Crystal  Case  Method  Remark  Harmonic vibrational wavenumber ν̃ [1/cm]
α-cristobalite SiO2(101) with 4.9 single silanols per nm²  band of the O-H stretch of hydrogen-bonded OH bonded to Hf and Si (one mode per cell) at the reacting site before the step O-HfCl3* + MeNH2 → O-HfCl2(NHMe)* + HCl (earlier: HfCl4 binds at O-H and loses Cl as HCl), 1.6 nm² cell  rev-vdW-DF2  such values missed their lab check in r2SCAN+rVV10  3392